Computed values

| formula | space group | case | functional | remark | result |
|---|---|---|---|---|---|
| AgLaF4 | No. 123 | - | PBEsol | - | G_Hill 21.28 GPa; E_VRH 58.22 GPa; elastic modulus C11 138.9 GPa; elastic modulus C12 64.20 GPa; elastic modulus C13 46.23 GPa |
| K2Na2OBr2 | I4/mmm | - | LDA | - | cell volume per atom 25.6 Å³/atom |
| ordered Ta0.625Nb0.375C | No. 166 | O replacing C (O_C) (site 1 of 4), 12.5% O-doped | MS0 | - | density of electronic states g(E) within roughly 0.4 eV on either side of the Fermi level 0.336 states/eV per atom |
| W4Ni9 | R-3m | - | r2SCAN | - | calculated band gap Eg 0.00 eV |
| Fe3Zr2Ge | No. 194 | neutral Zr vacancy (V_Zr), vs. pure elements, 36 atoms/cell | PBEsol | - | E_f 3.05 eV |
| SnCdK2 | No. 63 | neutral Cd vacancy (V_Cd), vs. pure elements, 32 atoms/cell | PET-OMat-S+D3(BJ) (machine-learned potential) | - | E_f 1.16 eV |
| Li2HCl | R-3m | (11-20) surface, 11.6 Å film | LDA | - | CBM depth below vacuum 2.11 eV |
| VCdI4 | - | sheet | r2SCAN | - | maximum site-projected spin moment 2.796 μ_B |
| Ag2MgGeO4 (100) | No. 82 | film thickness 12.5 Å | LDA | - | CBM depth below vacuum 5.95 eV |
| Mo2TaTi (110) | No. 63 | film thickness 10.3 Å | HSE03 | doubtful: it includes the strain energy of another functional's geometry | surface energy σ 2.96 J m-2 |
| GaRhFeRu | No. 216 | - | PBEsol+DMFT | - | maximum PM-phase persistent d-shell moment 2.813 μ_B; maximum short-time (τ = 0) d-shell moment 2.985 μ_B |
| BiCa2SbO6 | No. 148 | S replacing O (S_O), 16.7% S-doped | PBEsol | - | calculated width of the largest electronic gap close to EF 2.210 eV; calculated HOMO-LUMO energy gap ΔEHL 2.210 eV |
| Ga2In3Mg4 | No. 12 | - | PBEsol | - | bulk modulus B 47 GPa |
| Cr2Mn3Ti3 | No. 166 | - | LDA | doubtful: it includes the strain energy of another functional's geometry | E_mix (ref. Ti3Cr5 and Ti3Mn5, both Im-3m) -66.08 meV per atom |
| Pt4GaSn | P4/mmm | (101) surface, 6.8 Å film | HSE06 | doubtful | density of electronic states g(E) within roughly 0.2 eV on either side of the Fermi level 0.285 states/eV per atom |
| ScZr2Ni2 | P4/mbm | (100) surface, 14.5 Å film | HSE12s | doubtful: it includes the strain energy of another functional's geometry | surface energy σ 1.61 J m-2 |
| Ga2CoFe4 | No. 166 | Os replacing Fe (Os_Fe) (next to 3 Co, 7 Fe and 4 Ga), substituted fraction x = 1/16 | N12 | - | density of electronic states g(E) within roughly 0.4 eV on either side of the Fermi level 0.850 states/eV per atom; spin polarisation near the Fermi level -15.70 %; maximum site-projected spin moment 2.309 μ_B |
| In5CaO8 | No. 216 | neutral Ca vacancy (V_Ca), 56-atom host supercell | MS0 | - | density of electronic states g(E) within roughly 0.4 eV on either side of the Fermi level 0.039 states/eV per atom |
| CdPb2S3 (100) | No. 44 | film thickness 8.4 Å | HISS | - | CBM depth below vacuum 3.26 eV |
| ordered Hf0.75Ti0.25WAs2 | No. 8 | - | PET-OMAD-S (machine-learned potential) | - | bulk modulus B 148 GPa |
| Mn2BiTe | P-6m2 | neutral Bi-on-Mn antisite, 32-atom cell | r2SCAN | doubtful: it relaxed to a cell whose proportions differ from the given one's by over 8% | density of electronic states g(E) within roughly 0.4 eV on either side of the Fermi level 0.417 states/eV per atom; spin polarisation near the Fermi level 15.83 %; total magnetic moment per cell 65.44 μ_B; maximum site-projected spin moment 4.505 μ_B |
| Ni6In2C | Fm-3m | (111) surface, 8.6 Å film | LDA | doubtful: it includes the strain energy of another functional's geometry | surface energy σ 1.78 J m-2 |
| Zr3Ti2N5 | C2/m | - | HSE06 | - | density of electronic states g(E) within roughly 0.4 eV on either side of the Fermi level 0.302 states/eV per atom |
| BaZrN2 | P4/nmm | (100) surface, 6.2 Å film | HLE17 | - | CBM depth below vacuum 1.70 eV |
| ordered Hf0.5Ti0.5C | No. 59 | - | r2SCAN | - | cell volume per atom 11.4 Å³/atom |
| Ag2AuS2 (101) | No. 139 | film thickness 10.8 Å | SCAN+rVV10 | - | density of electronic states g(E) within roughly 0.2 eV on either side of the Fermi level 0.280 states/eV per atom |
| AuPd2Ba (11-20) | No. 166 | film thickness 6.9 Å | HISS | - | WF 3.28 eV |
| IrY2Si | No. 38 | - | TASK | - | density of electronic states g(E) within roughly 0.2 eV on either side of the Fermi level 0.546 states/eV per atom; average band velocity magnitude at EF 3.707 10⁵ m/s |
| Sn3Cu10 | No. 176 | Cd replacing Sn (Cd_Sn), substituted fraction x = 1/6 | rev-vdW-DF2 | doubtful | density of electronic states g(E) within roughly 0.4 eV on either side of the Fermi level 0.230 states/eV per atom |
| LiAl3In2S4Se4 | P-4 | - | PBEsol | doubtful: two programs disagree under PBEsol | harmonic mean of the directional hole effective masses 1.545 m0 |
| Hf6VC7 | C2/m | neutral C vacancy (site 2 of 4), 42-atom cell | r2SCAN | - | density of electronic states g(E) within roughly 0.4 eV on either side of the Fermi level 0.209 states/eV per atom |
| Pd3Ti2 (100) | No. 63 | film thickness 14.1 Å | PET-MAD-S 1.6 (machine-learned potential) | - | surface energy σ 1.81 J m-2 |